First-principles data

We ran r²SCAN on interstitial H in amorphous InGaZnO4 (mean over O sites bonded to 1 In + 3 Zn) (remark: a learned potential made the glass; not checked against measurements) and found that its energy relative to the average O site (charge +1) is -0.13 eV.